Calculated properties

a Se vacancy near the interface of amorphous Al2O3 on monolayer WSe2 (1.6 Å into the monolayer WSe2 from interface 1, at a site bonded to 3 W) was studied in HSE06+D3(BJ) (remark: one site in one model), where its net spin moment of the cell at charge 0 equals 0.00 μ_B and its R_min(W-W) across the vacancy (charge 0) equals 3.08 angstrom.

Within harmonic transition-state theory on optB88-vdW//rev-vdW-DF2, the reaction Pt(CH3)3(Cp)* → Pt(CH3)3* + (Cp)* on Si-terminated PtSi(011) (axes b < a < c) precovered with 3.8 N(CH3)2 per nm² (supercell area of 1.58 nm²) (remark: the same calculation in rev-vdW-DF2 missed its lab check on clean surfaces' barriers; DFT didn't follow the whole path; may be too fast, as any rise to the separated fragments isn't counted) is found to have a log10 of the rate constant of the forward reaction in s⁻¹ at 200 °C of -0.3, a log10 of the rate constant of the forward reaction in s⁻¹ at 300 °C of 1.8, a log10 of the rate constant of the forward reaction in s⁻¹ at 400 °C of 3.3 and a log10 of the reactive sticking coefficient at 300 °C, neglecting site blocking by the layer of -10.5.

Within r²SCAN on HSE06 geometries, Na replacing Zn paired with N replacing O in zinc monoxide (charge -1, spin 1/2, about C3v symmetry, nucleus: Na with 3 O at 2.16 to 2.17 Å and 1 N at 2.30 Å, part of the defect, 2.3 Å from the atom with the most spin) is found to have a ²³Na quadrupolar coupling constant C_Q of 4.31 MHz and a net unpaired spin inside the atomic Voronoi polyhedron of 0.034 electrons.

Within RPBE, magnesium aluminium oxide (space group Fd-3m) (spinel-type structure, tensile loading in the [111] direction, remaining stresses relaxed to zero) (remark: the same calculation in r2SCAN missed its lab check) is found to have an ideal tensile strength (first maximum of the true stress) of 37.3 GPa.

Within r²SCAN+rVV10, the band of the scissor of NH2 bonded to Ge (one mode per cell) at the reacting site after the step NH3(g) → NH2* + H* (at neighbouring atoms of two dimers in one row (bare Ge and bare Ge)) on bare silicon (001) surface with a 2×1 reconstruction (2.4 nm² surface cell) (remark: not checked against measurements; the product may have lower forms) is found to have an integrated IR absorption intensity per cell, polarised along the surface normal of 6.3 km/mol.

La replacing Zr paired with C replacing O in baddeleyite (zirconium(IV) oxide) (minimum-energy configuration at every charge state) was studied in DD-r²SCAN (remark: its two charges lie on unlike sites or axes; not checked against measurements), where its transition level (3+/0) above E_v equals 3.38 eV, its pressure dependence of the (+3/0) level above E_V, d(E_T − E_V)/dP equals 21 meV/GPa and its pressure derivative of the (+3/0) level depth below the conduction-band minimum equals -19 meV/GPa.

initially bare rutile GeO2(110), after replacing 8.4 O per nm² by S (1.07 nm² supercell) was studied in HSE06//r²SCAN+rVV10 (remark: a rebuilt layer, which a real surface needn't reach; sensitive to the slab's thickness), where its shift of the vacuum level from the unmodified surface, relative to the potential deep in the slab equals 0.09 eV.

Within RPBE//rev-vdW-DF2, the reaction AlH(iPr-amd)* → AlH* + iPr-amd* on Al-terminated NiAl(100) (iPr-amd: N,N'-diisopropylacetamidinate) (remark: the barrier may be too low, as DFT didn't follow the whole path) is found to have an activation barrier relative to the adsorbed reactant of 0.45 eV.

An O atom (bonded to 1 In and 3 Zn at 1.91 to 2.22 Å) in amorphous In-Zn oxide (In:Zn = 1:3) (defect-free, quenched sample 6) was studied in r²SCAN with semicore states (remark: such values missed their lab check; a learned potential made the glass), where its ¹⁷O C_Q equals -2.57 MHz.

the aqueous half-reaction [Ru(C6H5O7)(H2O)3] + e⁻ ⇌ [Ru(C6H5O7)(H2O)3]⁻ (ligand, in any protonation state: citrate) was studied in PBE0-D3(BJ)/SMD//B3LYP-D4 with no outer waters and a literature proton hydration energy (remark: the same calculation in ωB97M-V/SMD missed its lab check; the method's mean absolute error on like measurements is 0.38 V), where its standard reduction potential E° versus the standard hydrogen electrode equals -0.36 V.

Within LAK on r²SCAN geometries, a Zn atom (bonded to 5 O; 2.43 Å from the defect) at interstitial H (charge +1; as a hydroxyl; nearest metals Zn at 2.4 Å, Zn at 2.4 Å, Zn at 2.4 Å, Zn at 2.6 Å and In at 2.7 Å) in amorphous indium gallium zinc oxide with an atomic ratio of In:Ga:Zn = 1:1:4 (remark: such values missed their lab check; a learned potential made the glass; includes a lasting rearrangement of the glass) is found to have a QCC C_Q for Zn-67 of 22.7 MHz.

Within HSE06-D3(BJ)//r²SCAN+rVV10, the reaction GaCl3(NMe3)* + NMe3(g) → GaCl3(NMe3)2* at a top Ga atom (originally bonded to 3 O) on bare β-Ga2O3(010) (1.37 nm² cell) (remark: not checked against measurements; a state may be metastable; the surface is metastable, as it has a lower form) is found to have a ligand-uptake reaction energy of -0.17 eV.